compound	symmetry	system	theory	remark	²⁷Al Fermi contact coupling A_iso [MHz]	²⁷Al dipolar hyperfine coupling b (A∥ = a_iso + 2b) [MHz]
α-aluminum oxide	R-3c	C–C complex (CO–CO), charge +1, spin 1/2, about C1 symmetry, nucleus: Al with 5 O at 1.84 to 2.02 Å and 1 C at 2.10 Å, 3.0 Å from the atom with the most spin	PBEsol on HSE06 geometries	the isotropic part lacks core polarization	167	10.7
wurtzite AlN	P63mc	S on N's site next to Zr on Al's site, charge -1, spin 1/2, about C1 symmetry, nucleus: Al with 3 N at 1.85 to 1.87 Å and 1 S at 2.18 Å, 3.76 Å from the atom with the most spin	DD-PBE0 on HSE06 geometries	the ground state is unsure; the isotropic part lacks core polarization	34.0	2.46